First-principles data

Within r²SCAN, an O atom (bonded to 3 Hf at 2.02 to 2.09 Å; 2.5 Å from the defect's centre; 4.3 Å into the monoclinic HfO2(010) from the electrode's outer plane) at interstitial O (2.1 Å into the monoclinic HfO2(010) from the electrode's outer plane) in a stack of MIM structure with a monoclinic HfO2(010) dielectric and TiN(001) electrodes (remark: one small model of the interface; the stack has a lower, rebuilt form; includes a wider rearrangement of the stack; atoms move off their sites) is found to have a Bader charge of O (ground state) of -1.30 e and a gain of electrons on the atom with a core hole (in the bands within about 1 eV of the Fermi level) of 0.00.
the reactant complex of the gas-phase abstraction Rh(C2H4)2(acac) + OH → Rh(CH3C(O)CHC(CH2)O)(C2H4)2 + H2O (doublet; acac: acetylacetonate) was studied in r2SCAN-D4//ωB97X-D3(BJ) (remark: not checked against measurements), where its enthalpy at 298 K relative to the separated reactants equals -132.3 kJ/mol.